Simulation summary

crystal  space group  system  functional  remark  result
monoclinic NiAlTeO₆  Pc, #7  -  r2SCAN+U  -  volumetric mass density 5.78 g cm⁻³; E_compound − E_competing phases 55 meV per atom
trigonal MgSb₄Se₇  P3̄m1, #164  -  r2SCAN+rVV10  -  mean atomic volume 26.2 A^3/atom
rhombohedral InSnTe₂  R3̄m, #166  -  G₀W₀@r2SCAN  -  G0W0 band narrowing at the Fermi level (r2SCAN starting point) -2 %; occupied quasiparticle bandwidth from one-shot GW on r2SCAN 6.20 eV; Fermi-level renormalisation factor Z from single-shot GW on r²SCAN 0.742
tetragonal Ta₃Si₂  P4/mbm, #127  -  vdW-DF-cx  -  volumetric mass density 12.80 g cm⁻³; E_compound − E_competing phases 46 meV per atom; DOS at EF 0.64 per eV per atom
orthorhombic V₅GaC₂  Immm, #71  wavelength: 633, thickness: 10  r2SCAN, from the optical spectrum  -  ωp,intra 3.23 eV
rhombohedral RbTbS₂  R3̄m, #166  -  r2SCAN  -  ΔEf -2.16 eV/atom
monoclinic LiNd₆O₄(BO₃)₃F₂  C2/c, #15  -  r2SCAN  4f moments left out  total magnetic moment per atom 0.00 Bohr magnetons per atom
monoclinic GaTaO₄  C2/m, #12  -  r2SCAN  -  κL along a at room temperature (BTE, r2SCAN) 7.24 W/m-K; lattice thermal conductivity along the b axis at room temperature (BTE, r2SCAN) 11.42 W/m-K; κph ∥ c (300 K, BTE, r2SCAN) 8.10 W/m-K; cutoff MFP giving half of the total lattice thermal conductivity at room temperature by the BTE with the r2SCAN meta-GGA 66.7 nm; directionally averaged lattice thermal conductivity κl at room temperature for a monoisotopic composition (Peierls–Boltzmann equation, r2SCAN) 9.03 W/m-K; four-phonon contribution to the total scattering rate of heat-carrying phonons at room temperature (BTE, r2SCAN) 5.8 %
monoclinic Ti₄C₃  C2/m, #12  -  r2SCAN  -  volumetric mass density 4.68 g cm⁻³; E_compound − E_competing phases 116 meV per atom; crystal binding energy relative to isolated atoms 6.77 eV/atom; DOS at EF 0.37 per eV per atom
cubic Mg₂GeO₄  Fd3̄m, #227  -  strained cells' levels (r2SCAN, without spin-orbit coupling)  -  deformation potential Ξ of the conduction band 5.9 eV
orthorhombic Sr₂Au₃Sb  Imm2, #44  start: r²SCAN  G₀W₀@r2SCAN  -  G0W0 electron lifetime at 2 eV 8.7 fs; inelastic mean free path (IMFP) of 2 eV electrons from G₀W₀ 3.7 nm; inelastic lifetime τ of 2 eV holes in the G0W0 approximation 5.9 fs; G0W0 hole inelastic mean free path at 2 eV 2.7 nm; inelastic mean free path (IMFP) of 5 eV electrons from G₀W₀ 0.9 nm
Sr3TaAs3O  Pnma  -  AMSET without the carriers' screening of phonons (r2SCAN's bands fitted to HSE06's, with spin-orbit coupling)  -  p-type carrier mobility at 600 K computed with AMSET 4 cm²/Vs; AMSET-calculated p-type power factor maximized over carrier concentration at 600 K 2.0 μW/(cm K²); S (AMSET, p = 10¹⁹ cm⁻³, T = 600 K) 387 μV K⁻¹; peak p-type ZT at 600 K with an assumed lattice thermal conductivity 0.12; hole drift mobility along the second-best axis at T = 600 K from AMSET 6 cm²/Vs; 1/τ_POP (holes, pure crystal, 600 K) 317.6 per ps